ωB97M-V//ωB97X-D3(BJ) predicts that gaseous Co(CH3O)(EtCp) has a ground-state spin multiplicity of 4.

ωB97M-V//ωB97X-D3(BJ) gives gaseous PdCl2(tmeda)⁺ (cation of: dichloro(tetramethylethylenediamine)palladium) a spin multiplicity of the ground state of 2.

ωB97M-V//ωB97X-D3(BJ) predicts that gaseous MoCl(NCMe)2⁻ (anion of: bis(acetonitrile)chloromolybdenum) has a spin multiplicity of the ground state of 1.

ωB97M-V//ωB97X-D3(BJ) predicts that gaseous Sn(CH3NCH2)(N(CH3)2)3 has a ground-state spin multiplicity of 2.